Calculated properties

[rev-vdW-DF2] decomposition of surface-bound MoO2I to surface-bound MoOI and oxygen adatom on Mo(110) (remark: this method puts whole depositions too far uphill; a bond is so stretched that an adsorbate may be little more than its pieces): ΔEr (each adsorbed species calculated separately) = -0.40 eV
[r²SCAN on r²SCAN+rVV10 geometries] a free-standing (010) film of 6 cation layers cut from monoclinic (P21/c) Hf0.5Zr0.5O2, Hf and Zr in alternate planes, at +1.5% biaxial strain, bare (remark: not checked against measurements): E_surf (mean of both faces, relative to the equally strained crystal) = 1.5 J m-2, relative energy (unstrained monoclinic P21/c bulk taken as zero) = 442.4 meV per cation, total energy of the uncleaved crystal at matching strain relative to that of undeformed monoclinic bulk (space group P21/c) = 4.4 meV per cation, magnitude of the vacuum potential step across the slab = 0.01 eV
[PBEsol (partly with r²SCAN force constants) + T-matrix and Boltzmann transport] c-boron nitride, interstitial H (H_i), q = +1, no scattering by free electrons or holes (remark: the same calculation in r2SCAN missed its lab check on dopants that give free carriers; the defect's scattering is probably a little low; from a small supercell, whose images affect the defect strongly; rough, as an atom is too loosely held to be harmonic): 300 K lattice thermal conductivity at a defect density of 1E17 cm-3 = 867 W/(m·K), lattice component of the thermal conductivity at room temperature with 1 × 10¹⁸ defects per cm³ = 854 W/(m·K), phonon contribution to the thermal conductivity at room temperature with 1 × 10¹⁹ defects per cm³ = 762 W/(m·K), κ_latt(300 K) at a defect concentration of 1×10²⁰ cm⁻³ = 469 W/(m·K), κ_lat(300 K) at a defect concentration of 1×10²¹ cm⁻³ = 170 W/(m·K)
[ωB97X-D3(BJ)] Si(OCH3)3(CH2CH2CH3)···Si(OH)(NH2)3 pre-reactive complex leading to Si(NH2)3(OSi(OCH3)2(CH2CH2CH3)) + CH3OH in the gas phase, singlet; second reactant: a molecular model of a silanol on nitride; surface modeled: silicon nitride: Si–O distance (bond broken in the reaction) = 1.64 Å, Mayer bond order (MBO) of the Si–O bond cleaved during the reaction = 1.12, H–O distance (bond broken in the reaction) = 0.97 Å, Mayer bond order (MBO) of the H–O bond cleaved during the reaction = 0.92, Si-O internuclear distance for the bond formed in going from reactants to products = 3.77 Å, Mayer bond order (MBO) of the Si–O bond created during the reaction = 0.00
[PBE0-D3(BJ)//ωB97X-D3(BJ)] gas-phase dissociative ionization e⁻ + SiEt(NMe2)2 → Si(NMe2)2⁺ + C2H5 + 2 e⁻ (remark: not checked against measurements): thermodynamic threshold energy at 0 K = 9.00 eV
[r²SCAN+rVV10] a free-standing (001) film of 6 cation layers cut from monoclinic (P21/c) ZrO2, with 2 H2O taken up on each face per 27 Å² cell (remark: not checked against measurements): bond length averaged over cation layer 1 as counted from each of the two surfaces = 2.147 Å, bond length averaged over cation layer 2 as counted from each of the two surfaces = 2.140 Å, bond length averaged over cation layer 3 as counted from each of the two surfaces = 2.142 Å
[DFT (r2SCAN)] gadolinium-doped tetragonal ZrO2 (space group P42/nmc) with Gd on 6.25% of its cation sites and compensating vacancies on 1.56% of its O sites, fully relaxed, single Zr30Gd2O63 SQS (remark: not checked against measurements): short lattice constant of the pseudocubic cell = 5.113 Å, intermediate axis length of the pseudocubic unit cell = 5.121 Å, longest cell edge in the pseudocubic setting = 5.213 Å
[r²SCAN+rVV10] a single Cl adatom on Ir(111): d(ad–Ir), shortest, most stable site = 2.49 Å, adsorption height at the most stable site, measured from the clean surface's topmost atom = 1.92 Å, net atomic charge from Bader analysis at the most stable site = -0.37 e, magnitude of the adatom's Hirshfeld magnetic moment (spin only) at the lowest-energy site = 0.00 μ_B, energy of the hcp hollow relative to the fcc hollow = 0.148 eV
[r²SCAN+rVV10] wurtzite GaN alloyed with Zn and Si at 16.7% and 16.7% of the cation sites, respectively, (0001) film, εxx = εyy = -2%, single SQS cell (Ga32Zn8Si8N48): effective coordination number of nitrogen = 3.7, mean bond length of nitrogen atoms = 1.884 Å
[r²SCAN+rVV10] tetragonal HfO2 (P42/nmc), pinned to the (101) surface mesh of the polar phase at -1% biaxial strain, own lowest-energy film orientation: effective coordination number of hafnium = 6.6, mean bond length of hafnium atoms = 2.133 Å, effective coordination number of oxygen = 3.3, mean bond length of oxygen atoms = 2.133 Å
[r²SCAN on HSE06 geometries] hexagonal gallium(III) nitride, Sb-for-Ga substitution (Sb_Ga), S = 1/2 center, net charge +1, symmetry ~C3v: net spin magnetization summed over all Ga sites = 0.06 electrons, net spin magnetization summed over all N sites = 0.74 electrons, net spin magnetization summed over all Sb sites = 0.19 electrons
[r²SCAN + defect scattering theory] nickel monoaluminide in Pm-3m, off-center H on the Ni site (remark: not checked against measurements): residual resistivity per atomic percent in the dilute limit = 5.33 μΩ cm per at.%
[LAK on r²SCAN geometries] amorphous oxide with a metal composition of In:Ga:Zn = 5:1:6, O atom (bonded to 3 In and 1 Zn; 3.36 Å from the defect) at an O vacancy (charge +2; the missing O was bonded to 1 In and 3 Zn; nearest metals Zn at 2.0 Å, In at 2.3 Å, Zn at 2.4 Å, Zn at 2.5 Å and In at 3.6 Å) (remark: such values missed their lab check; a learned potential made the glass; the sign means little, as η is near 1): C_Q(¹⁷O) = 2.45 MHz
[rev-vdW-DF2//r²SCAN+rVV10] clean Cu(111), reaction Ti(NMe2)4 → Ti(NMe2)3* + NMe2* (dissociative adsorption), lateral cell area of 0.88 nm² (remark: r2SCAN+rVV10 missed its lab check on barriers; crowded by its periodic images): energy barrier measured from the adsorbed state = 0.69 eV, transition-state energy relative to the separated reactants = -0.28 eV, activation energy of the reverse reaction = 0.29 eV, max(Ej − Ei) over all states i and later states j of the reaction path = 0.69 eV
[DFT (r2SCAN)] wurtzite ZnS, stress-free: unit-cell dimension a = 3.807 Å, lattice parameter c = 6.248 Å
[DFT (r2SCAN)] amorphous form of InGaZnO4, O atom (bonded to 2 In, 1 Ga and 1 Zn; 3.22 Å from the defect) at an O vacancy holding two H (charge +2; as one H on metal and a hydroxyl; the missing O was bonded to 3 In and 1 Zn; nearest metals In at 1.8 Å, Zn at 2.0 Å, In at 2.4 Å, In at 2.6 Å and Ga at 3.5 Å) (remark: such values missed their lab check; a learned potential made the glass; includes a lasting rearrangement of the glass): C_Q(¹⁷O) = -3.11 MHz, EFG asymmetry parameter η = 0.80
[r²SCAN+rVV10] pyridine adsorbed on Si(100)-(2×1), with one Cl on each dimer atom, undissociated, 0.85 molecules/nm² (remark: not checked against measurements): ΔE_ads (negative means binding) = -0.30 eV
[DFT (r2SCAN)] polar Pca2₁ phase of Hf0.5Zr0.5O2 with 6.25 cat.% La and compensating vacancies on 1.56% of O sites, (001)-oriented film at 0% epitaxial strain, biaxial, one Hf15Zr15La2O63 special quasirandom structure, uniform switching through the t-phase (remark: not checked against measurements; the tetragonal structure is distorted): ferroelectric switching barrier = 54.4 meV per formula unit, ΔE(reversed − initial), same dopant site occupancy = 41.0 meV per formula unit, half the switched polarization along c = 44.9 μC/cm²
[HISS] O vacancy with added 2 F near the interface of SiO2 on the polar faces of 4H-SiC, 0.9 Å into the amorphous SiO2 from interface 1, the Si face (0001) of 4H-SiC against SiO2 (remark: one site in one model; not checked against measurements): E_bind(2 F) referenced to free atoms, positive for binding, q = 0 for both initial and final states = 9.50 eV, binding energy (positive if bound) relative to 2 free F atoms (Fermi level at the VBM of 4H-SiC) = 8.15 eV, binding energy (positive if bound) relative to 2 free F atoms (Fermi level at mid-gap of 4H-SiC) = 9.50 eV, binding energy (positive if bound) relative to 2 free F atoms (Fermi level at the CBM of 4H-SiC) = 9.50 eV
[r²SCAN+rVV10//rev-vdW-DF2] reaction SiHI2* → SiI2* + H* on Ru/Si-terminated CsCl-type RuSi(110) (remark: the same calculation in rev-vdW-DF2 missed its lab check): ETS − EIS, with the adsorbed reactant as initial state = 0.85 eV
[transition-state theory on rev-vdW-DF2//r²SCAN+rVV10] a-SiO2 with a surface OH coverage of 4.1 per nm², reaction O-H* + HfCp2Cl2 → O-Hf(C5H5)Cl2* + CpH (HfCp2Cl2 = dichlorobis(cyclopentadienyl)hafnium), 1.45 nm² periodic slab, gas held at 10 Pa (remark: this method missed its lab check on sticking probabilities; a higher saddle may lie on the way; one patch of a glass that a learned potential made; the adsorbed and transition states count from slightly different forms of the surface; the slab has a lower form; with estimated vibrations): log10 of the first-order rate constant for reaction of the adsorbed species, in s⁻¹, at 250 °C = -1.2
[DFT (PBEsol)] W in Im-3m, Ni on W's site at the 1/2⟨111⟩ edge dislocation, Burgers vector 1/2⟨111⟩, line along ⟨112⟩, glide plane (110), one defect per 7.7 Å of line (remark: the same calculation in r2SCAN missed its lab check): dislocation binding energy Eb (Eb > 0 means attraction) = 1.81 eV
[ωB97M-V/SMD//B3LYP-D4] the aqueous cleavage of the In-O bond of In(OH)2(H2O)-OGa(OH)2(H2O) (a cluster model of an oxide of In, Ga, Zn or Sn, such as IGZO or ITO) by H2O2 (keeping its O-O bond), 3 further explicit waters, etchant at 1 mol/L, a path on which the metal first binds the new group (remark: this method missed its lab check; the metal has fewer neighbors than in many solids, so may react far more easily than its film; the metal may hold too few waters; ωB97M-V's barriers on metals are below measured ones; forms with a further bridge, which can be much lower, were left out): Gibbs free energy of activation ΔG‡ at 25 °C for the greatest climb from the reactants or any previously reached minimum = 43.4 kJ mol⁻¹, log10 of the Eyring rate constant per bond (s⁻¹) at 25 °C and 1 M etchant = 5.2
[harmonic transition-state theory on rev-vdW-DF2] decomposition of surface-bound CH3CH2C to surface-bound CH3CHC and hydrogen adatom on Rh(111) (remark: this method missed its lab check on barriers): log10 k_fwd (s⁻¹) at 200 °C = 6.1, log10 k_fwd (s⁻¹) at 300 °C = 7.3, log10 k_fwd (s⁻¹) at 400 °C = 8.1, log10 of the reverse rate coefficient in s⁻¹ per surface site at 300 °C, for unit coverages of the reacting species = 7.3
[r²SCAN+rVV10] perovskite SrTiO3 with 1 Ca for Ti and 1 O vacancy in 8 formula units, lowest arrangement found, stress-free, space group P1 (remark: not checked against measurements): O contribution to the valence band maximum = 0.95, Ti weight at the conduction band minimum (CBM) = 0.93, O weight at the conduction band minimum (CBM) = 0.05
[r²SCAN+rVV10] interstitial O at the coincidence interface of B20 CoSi(001) with two sheets of graphene, 1 solute per 0.77 nm², 4:15 surface-cell coincidence, twist 15°, graphene strain 0.8% and -3% (remark: the same calculation in r2SCAN missed its lab check; an idealized interface, with no sites tried inside the graphene; may not be fully relaxed; the host has moments that may be an artifact; the interface was relaxed in a higher electronic state): effect of solute on work of separation, per solute atom, Rice-Wang (positive = cohesion-enhancing, negative = embrittling), CoSi-side fracture surface carrying the solute = -0.29 eV, change in ideal work of separation per unit area on solute segregation, solute remaining on the CoSi surface = -0.06 J m-2
[HSE06 on r²SCAN geometries] amorphous oxide with a metal composition of In:Ga:Zn = 2:1:3, Zn atom (bonded to 4 O at 1.93 to 2.10 Å), sample 2, generated by quenching, no defect introduced (remark: such values missed their lab check; a learned potential made the glass; the sign means little, as η is near 1): C_Q(⁶⁷Zn) = -19.4 MHz
[harmonic transition-state theory on optB88-vdW//rev-vdW-DF2] elementary step CH3C* → CH2C* + H* at the Al/Rh-terminated (110) surface of RhAl (remark: the same calculation in rev-vdW-DF2 missed its lab check on barriers): log10 k_fwd (s⁻¹) at 200 °C = 6.1, log10 k_fwd (s⁻¹) at 300 °C = 7.1, log10 k_fwd (s⁻¹) at 400 °C = 7.8, log10 of the reverse rate coefficient in s⁻¹ per surface site at 300 °C, for unit coverages of the reacting species = 6.9
[ωB97M-V//ωB97X-D3(BJ)] gaseous Mo(CH3O)(OH)Cl3: ground-state multiplicity = 2
[B3LYP-D4/C-PCM with 12 explicit outer waters] Ru(NO3)(OH)(H2O)4⁺ (aq), octahedral, doublet, ligand bound by 1 O; ligand, in any protonation state: nitrate: Ru–O(ligand) distance (mean) = 2.092 Å, average Ru–O distance to the hydroxo ligands = 1.960 Å, mean bond length ⟨Ru–Ow⟩ = 2.082 Å, number of H-bonds donated to outer-shell waters = 8, number of hydrogen bonds accepted from outer-sphere water molecules = 4
[RPBE] tantalum metal in Im-3m, In solute–vacancy exchange jump into a neighboring Ta site, hop length 2.86 Å, hop vector (0.5, 0.5, 0.5) in units of the lattice vectors a, b, c (remark: not checked against measurements): migration barrier = 0.64 eV
[r²SCAN+rVV10] Pca2_1 Hf0.5Zr0.5O2:(Al,Gd) with 6.25% Al and 6.25% Gd on the cation sublattice and 3.12% charge-compensating V_O on the O sublattice, fully relaxed, single Hf14Zr14Al2Gd2O62 SQS: Bader charge of Al (average) = 2.59 e, Bader charge of Hf (average) = 2.72 e, Bader charge of Zr (average) = 2.68 e, Bader charge of Gd (average) = 2.20 e, Bader charge of O (average) = -1.37 e